* silicon, scandium at an interstitial site, charge 0, spin 3/2, about Td symmetry, nucleus: Si with 4 Si at 2.35 to 2.36 Å, 5.96 Å from the atom with the most spin, mean of 12 alike: HSE06 hybrid DFT (remark: the ground state is unsure; sensitive to the k-mesh) ∫(ρ↑ − ρ↓) dV over the atom's Voronoi cell 0.008 electrons, local s-channel spin population (PAW-sphere projection) 0.002 electrons, p-projected spin magnetization within the atom's PAW sphere 0.001 electrons